Relaxed structures from a DFT study of the reaction Zn-O + CH3OH → Zn-OCH3 + H-O of one molecule with one Zn-O bond in amorphous Zn2SiO4

They can include metastable forms, forms that only their symmetry keeps from distorting, and reference structures, such as a clean host or a free molecule. Many lattices were held, and may come from another functional. Learned potentials proposed many of the starting structures, and made any amorphous part.

A cell of the film with the gas or its products, at a minimum along the reaction's path (1 C, 4 H, 65 O, 16 Si and 32 Zn atoms), relaxed in r2SCAN+rVV10:
118
Lattice="11.0656 0.1353 -0.1049 0.1391 10.9908 -0.0523 -0.1065 -0.0518 11.2857" pbc="T T T"
O 11.149 7.607 -0.053
Zn 10.444 3.273 -0.023
Zn 9.181 7.761 -0.034
C 6.291 10.088 -0.028
O 0.872 1.898 0.062
O 2.529 6.353 0.26
Zn 0.922 9.308 0.411
O 10.238 10.33 0.415
O 0.339 4.839 0.514
O 7.753 6.499 0.508
O 4.749 7.68 0.647
O 6.414 2.181 0.754
O 8.698 3.581 0.903
H 6.139 10.064 1.051
O 3.465 1.564 1.343
O 8.305 8.882 1.369
Zn 2 2.864 1.492
Zn 6.652 7.799 1.477
Zn 7.767 5.023 1.837
Si 9.322 10.067 1.762
Zn 3.562 8.26 2.095
O 1.847 9.104 2.073
O 8.458 0.467 2.238
Zn 10.778 4.969 2.273
Zn 6.887 1.614 2.559
O 0.466 3.057 2.639
O 2.98 4.361 2.601
O 4.78 10.505 2.598
Si 3.844 0.933 2.797
O 6.173 5.165 2.819
O 1.008 6.19 2.878
O 9.189 5.639 3.032
O 10.294 9.575 2.991
O 5.616 8.229 3.068
Zn 4.776 3.98 3.244
Zn 0.467 7.945 3.314
Zn 1.109 10.451 3.414
O 4.959 1.951 3.451
Si 2.425 5.635 3.475
O 3.473 6.882 3.505
O 2.584 0.611 3.73
Si 5.563 9.673 3.798
O 10.902 1.111 4.048
Zn 8.991 0.819 4.081
Zn 6.111 6.578 4.094
Si 0.329 2.518 4.177
O 6.947 10.355 4.154
O 7.535 2.233 4.281
O 7.902 7.574 4.252
Si 8.899 6.335 4.463
O 10.338 3.693 4.753
O 1.388 8.901 4.778
O 1.651 2.645 5.08
O 2.173 5.325 5.053
O 10.317 6.832 5.122
Zn 8.134 9.237 5.193
O 4.649 9.49 5.161
Zn 5.773 2.193 5.336
Zn 8.521 3.46 5.338
O 4.857 3.936 5.295
Zn 3.664 7.701 5.275
Zn 0.313 5.087 5.537
O 8.138 5.334 5.524
Zn 2.332 0.939 5.666
O 5.228 6.535 5.832
O 9.056 10.942 5.788
Zn 2.563 3.766 6.383
Si 1.428 9.091 6.382
Si 5.026 5.057 6.475
O 6.334 0.81 6.599
O 1.481 10.699 6.669
Zn 5.248 10.272 6.822
Si 7.933 0.798 6.904
O 3.545 2.013 6.859
O 2.613 8.066 6.876
O 8.511 2.337 6.989
Zn 9.984 7.484 6.993
O 8.226 8.357 6.98
O 0.838 4.437 7.291
O 0.11 8.758 7.297
Zn 10.556 10.746 7.367
O 6.2 4.501 7.46
O 3.7 5.046 7.478
Zn 7.823 5.548 7.474
O 9.721 5.86 7.983
Zn 2.722 6.591 8.136
O 3.947 10.799 8.162
O 8.524 11.041 8.194
O 6.223 9.335 8.345
Si 3.504 1.401 8.36
Si 10.998 4.95 8.454
Si 7.586 8.369 8.475
Zn 9.338 2.257 8.732
O 7.079 6.85 8.751
O 10.72 0.719 9.133
O 2.053 1.612 9.053
Zn 5.189 3.957 9.086
H 5.925 9.905 9.093
O 10.408 3.728 9.313
O 4.53 2.186 9.369
O 0.972 5.783 9.448
O 3.412 7.702 9.584
O 8.6 8.801 9.663
Zn 3.485 9.635 9.69
Si 1.044 0.858 10.078
O 6.957 3.854 10.092
Zn 9.176 10.742 10.055
O 4.706 5.478 10.314
Zn 6.682 5.793 10.322
O 8.462 1.689 10.406
O 1.824 10.392 10.437
O 5.049 10.541 10.585
Si 3.846 6.739 10.844
H 6.435 9.04 10.883
Si 0.874 6.088 11.093
H 7.054 10.687 11.072
Zn 4.681 1.44 11.168
Si 7.537 2.783 11.163

A cell of the film with the gas or its products, at a minimum along the reaction's path (1 C, 4 H, 65 O, 16 Si and 32 Zn atoms), relaxed in r2SCAN+rVV10:
118
Lattice="11.0656 0.1353 -0.1049 0.1391 10.9908 -0.0523 -0.1065 -0.0518 11.2857" pbc="T T T"
Zn 9.14 7.772 -0.084
Zn 4.741 1.577 -0.024
Zn 10.442 3.245 -0.025
O 11.111 7.549 -0.018
O 0.872 1.873 0.079
O 2.526 6.356 0.297
O 10.212 10.335 0.408
O 7.738 6.505 0.517
Zn 0.856 9.252 0.457
O 0.403 4.774 0.552
O 4.733 7.696 0.625
O 6.418 2.224 0.76
O 8.712 3.589 0.905
H 6.454 10.319 0.856
O 8.266 8.911 1.326
O 3.426 1.622 1.408
Zn 6.628 7.85 1.412
Zn 1.968 2.913 1.5
Zn 7.767 5.033 1.835
Si 9.297 10.069 1.755
Zn 3.546 8.257 2.086
O 1.832 9.093 2.093
O 8.445 0.467 2.251
Zn 10.788 4.946 2.3
Zn 6.909 1.659 2.555
O 2.975 4.373 2.603
O 4.846 10.541 2.553
O 0.463 3.038 2.688
Si 3.86 0.935 2.818
O 6.176 5.129 2.826
O 0.998 6.196 2.894
O 5.613 8.225 3.026
O 10.265 9.566 2.982
O 9.197 5.598 3.05
Zn 4.762 3.97 3.255
Zn 0.421 7.934 3.383
Zn 1.123 10.442 3.422
O 4.978 1.953 3.469
Si 2.42 5.641 3.478
O 3.472 6.884 3.498
O 2.634 0.549 3.767
Si 5.568 9.669 3.752
Zn 9.015 0.795 4.083
O 10.931 1.09 4.09
Zn 6.121 6.581 4.05
Si 0.361 2.497 4.226
O 7.914 7.558 4.225
O 6.945 10.309 4.207
O 7.566 2.227 4.285
Si 8.911 6.324 4.467
O 10.388 3.671 4.829
O 1.347 8.93 4.81
O 1.707 2.604 5.099
O 2.186 5.316 5.056
O 10.332 6.838 5.117
O 4.609 9.485 5.092
Zn 8.165 9.199 5.211
Zn 5.808 2.178 5.333
Zn 8.547 3.459 5.342
O 4.847 3.905 5.307
Zn 3.688 7.672 5.269
O 8.163 5.33 5.536
Zn 0.331 5.098 5.573
Zn 2.386 0.892 5.687
O 5.254 6.512 5.803
O 9.076 10.929 5.788
Zn 2.607 3.752 6.373
Si 1.466 9.078 6.413
Si 5.061 5.042 6.465
O 6.355 0.804 6.602
Zn 5.515 10.059 6.666
O 1.627 10.659 6.769
Si 7.959 0.799 6.896
O 3.566 1.975 6.92
O 2.624 8.005 6.855
O 8.528 2.338 6.986
Zn 10.011 7.484 7.019
O 8.268 8.324 6.976
O 0.904 4.452 7.319
O 0.146 8.755 7.331
O 6.242 4.484 7.437
Zn 10.555 10.708 7.418
O 3.745 5.025 7.485
Zn 7.847 5.579 7.474
O 9.762 5.842 7.976
Zn 2.734 6.55 8.126
O 8.568 11.055 8.188
O 6.188 9.322 8.263
O 4.172 10.803 8.287
Si 3.576 1.433 8.428
Si 7.502 8.403 8.436
Si 11.031 4.939 8.467
Zn 9.354 2.248 8.73
O 7.08 6.844 8.739
H 5.048 10.567 8.704
O 10.738 0.737 9.128
O 2.137 1.506 9.134
Zn 5.24 3.985 9.072
O 10.438 3.711 9.316
O 4.593 2.214 9.424
O 0.985 5.764 9.487
O 3.388 7.658 9.586
O 8.542 8.81 9.643
Zn 3.428 9.544 9.914
Si 1.036 0.815 10.114
O 6.994 3.878 10.083
Zn 9.104 10.726 10.065
O 4.706 5.453 10.34
Zn 6.692 5.817 10.31
O 8.465 1.695 10.411
O 1.745 10.321 10.464
H 6.799 10.734 10.487
H 6.211 9.106 10.778
Si 3.838 6.71 10.852
O 4.761 10.585 10.863
Si 0.875 6.056 11.129
C 6.086 10.146 11.088
Si 7.548 2.802 11.16

A cell of the film after the reaction (1 C, 4 H, 65 O, 16 Si and 32 Zn atoms), relaxed in r2SCAN+rVV10:
118
Lattice="11.0656 0.1353 -0.1049 0.1391 10.9908 -0.0523 -0.1065 -0.0518 11.2857" pbc="T T T"
Zn 10.484 3.278 -0.045
Zn 8.946 7.913 -0.045
Zn 5.031 1.703 0.058
O 10.892 7.604 0.077
O 0.869 1.851 0.173
O 2.339 6.559 0.31
O 7.571 6.606 0.52
Zn 0.617 9.355 0.536
O 0.355 4.808 0.65
O 4.485 7.772 0.607
O 9.939 10.367 0.561
O 6.465 2.733 0.897
O 8.813 3.875 0.864
H 5.769 9.766 0.898
O 7.918 9.031 1.279
O 3.529 1.548 1.357
Zn 6.36 7.842 1.414
Zn 2.041 2.866 1.515
Zn 7.736 5.189 1.873
Si 9.006 10.057 1.882
Zn 3.237 8.126 2.071
O 1.568 9.108 2.221
O 8.172 0.444 2.442
O 3.007 4.457 2.439
Zn 10.747 4.838 2.401
Zn 6.905 1.902 2.567
O 4.814 10.54 2.65
Si 3.887 0.964 2.842
O 0.72 3.086 2.911
O 6.154 5.209 2.882
O 0.887 6.197 2.993
O 9.17 5.569 3.136
O 5.46 8.16 3.094
Zn 4.74 4.034 3.227
O 9.802 9.408 3.175
Si 2.333 5.57 3.449
O 4.992 2.014 3.451
Zn 0.245 7.972 3.508
Zn 1.151 10.535 3.499
O 3.29 6.883 3.579
O 2.642 0.679 3.824
Si 5.363 9.575 3.845
O 10.834 1.093 3.949
Zn 8.939 0.919 4.173
Zn 6.095 6.604 4.159
O 7.551 2.369 4.326
O 7.864 7.536 4.288
Si 0.389 2.426 4.373
Si 8.861 6.308 4.537
O 6.686 10.122 4.557
O 10.415 3.669 4.88
O 2.149 4.959 4.941
O 0.946 9.178 4.978
Zn 8.425 9.268 4.96
O 4.322 9.462 5.136
O 10.296 6.844 5.171
O 4.771 3.901 5.293
Zn 5.809 2.249 5.35
Zn 3.597 7.62 5.363
Zn 8.588 3.493 5.457
O 1.487 2.237 5.55
Zn 0.35 5.132 5.587
O 8.137 5.345 5.635
O 8.925 10.995 5.817
Zn 2.524 0.616 5.903
O 5.149 6.498 5.867
Zn 2.596 3.565 6.397
Zn 5.783 10.099 6.404
Si 4.973 5.005 6.479
Si 1.296 8.943 6.53
O 2.143 7.539 6.632
O 6.313 0.959 6.674
Si 7.923 0.881 6.955
Zn 9.928 7.427 7.045
O 8.312 8.462 6.978
O 3.627 1.832 7.064
O 8.547 2.396 7.069
O 2.176 10.174 7.122
O 6.162 4.466 7.446
O 0.947 4.699 7.4
O 3.668 4.896 7.493
Zn 7.775 5.47 7.607
O 0.05 8.734 7.586
O 9.652 5.801 8.037
Zn 2.406 6.271 8.086
O 6.108 9.36 8.113
O 8.228 0.212 8.396
Si 7.435 8.466 8.358
Zn 9.976 10.1 8.391
Si 10.958 4.962 8.521
Si 3.611 1.412 8.621
O 7.035 6.925 8.713
H 5.132 10.379 8.683
Zn 9.418 2.117 8.789
O 4.222 10.832 8.794
Zn 2.738 9.513 9.012
Zn 5.142 4.083 9.107
O 10.708 0.681 9.222
O 2.105 1.443 9.206
O 10.499 3.645 9.293
O 3.124 7.649 9.396
O 4.496 2.366 9.584
O 0.793 5.824 9.598
O 8.459 8.966 9.598
O 6.99 4.097 10.036
Si 0.993 0.78 10.193
O 4.534 5.601 10.295
Zn 6.492 5.993 10.306
Zn 8.158 10.927 10.442
O 8.436 1.895 10.526
H 5.807 9.133 10.484
O 1.663 10.253 10.521
Si 3.615 6.857 10.753
O 6.1 0.144 10.895
H 4.433 10.109 11.021
C 5.514 9.961 11.138
Si 7.587 3.115 11.177
Si 0.691 6.134 11.225

A cell of the film with the gas or its products, at a minimum along the reaction's path (1 C, 4 H, 65 O, 16 Si and 32 Zn atoms), relaxed in r2SCAN+rVV10:
118
Lattice="11.0656 0.1353 -0.1049 0.1391 10.9908 -0.0523 -0.1065 -0.0518 11.2857" pbc="T T T"
O 11.018 7.601 -0.103
Zn 9.063 7.959 -0.08
O 0.9 1.804 0.008
Zn 4.979 1.979 -0.044
O 2.491 6.604 0.191
Zn 0.788 9.338 0.334
O 10.048 10.315 0.283
O 7.678 6.642 0.449
O 0.481 4.825 0.529
O 4.658 7.867 0.513
H 6.076 10.011 0.633
O 6.567 2.629 0.823
O 8.883 3.9 0.821
O 3.578 1.581 1.234
Zn 6.506 7.911 1.345
O 8.09 9.048 1.342
Zn 2.053 2.86 1.412
Si 9.229 10.122 1.717
Zn 7.87 5.258 1.815
Zn 3.44 8.259 2.003
O 1.769 9.181 1.998
O 8.457 0.555 2.224
O 3.091 4.443 2.35
Zn 10.823 4.924 2.297
Zn 7.047 1.859 2.518
O 4.927 10.571 2.534
Si 3.953 0.974 2.716
O 0.665 3.064 2.725
O 6.293 5.206 2.825
O 1.034 6.232 2.834
O 10.252 9.583 2.862
O 9.298 5.839 3.024
Zn 4.84 4.061 3.131
O 5.655 8.245 3.055
O 5.046 2.034 3.335
Si 2.473 5.622 3.323
Zn 0.455 7.998 3.331
Zn 1.089 10.554 3.295
O 3.461 6.916 3.428
O 2.666 0.684 3.634
Si 5.626 9.709 3.761
O 10.82 1.098 3.966
Zn 6.305 6.645 4.051
Zn 8.909 0.61 4.155
Si 0.38 2.445 4.224
O 7.004 10.329 4.249
O 7.625 2.249 4.295
Si 9.03 6.433 4.514
O 7.994 7.66 4.475
O 10.449 3.731 4.723
O 2.265 5.052 4.826
O 1.239 9.159 4.776
O 10.493 6.878 5.131
O 4.613 9.572 5.065
Zn 5.846 2.243 5.225
O 4.871 3.935 5.187
Zn 3.879 7.699 5.182
O 1.563 2.361 5.326
Zn 8.641 3.469 5.31
Zn 0.461 5.1 5.481
O 8.31 5.349 5.506
Zn 7.838 9.22 5.638
Zn 2.549 0.742 5.661
O 5.343 6.512 5.743
O 8.971 10.977 5.953
Zn 2.733 3.651 6.222
Si 1.606 8.98 6.326
Si 5.141 5.036 6.366
O 2.473 7.603 6.509
O 6.288 0.985 6.597
Zn 5.219 10.386 6.792
O 3.66 1.954 6.893
O 2.467 10.254 6.867
Si 7.868 0.955 6.959
O 8.536 2.454 7.016
Zn 10.36 7.411 7.041
O 6.325 4.464 7.322
O 1.123 4.653 7.274
O 8.869 8.565 7.302
O 3.85 4.962 7.403
O 0.392 8.829 7.409
O 6.464 9.1 7.41
Zn 7.978 5.445 7.453
Zn 10.084 10.309 7.671
O 9.864 5.779 7.921
Zn 2.639 6.359 7.992
Si 7.59 8.416 8.338
O 8.178 0.269 8.384
Si 3.619 1.498 8.444
Si 0.095 4.794 8.515
O 4.391 10.973 8.518
O 7.242 6.844 8.587
Zn 9.493 2.194 8.685
Zn 2.955 9.617 8.865
O 10.737 0.676 8.975
O 2.106 1.513 9.006
Zn 5.233 4.162 8.964
O 10.653 3.643 9.205
O 3.316 7.748 9.31
O 4.471 2.474 9.447
H 5.719 0.303 9.515
O 1.011 5.803 9.47
O 8.064 8.992 9.788
Si 1.015 0.791 9.979
O 7.04 4.051 9.995
O 4.691 5.675 10.208
Zn 6.673 5.982 10.212
H 5.689 9.271 10.281
O 1.756 10.29 10.287
Zn 8.547 10.911 10.255
O 6.037 0.293 10.456
O 8.6 1.925 10.477
Si 3.778 6.935 10.669
C 5.516 10.111 10.946
Si 7.684 3.097 11.133
Si 0.85 6.144 11.095
H 4.443 10.291 11.071
Zn 10.455 3.234 11.166
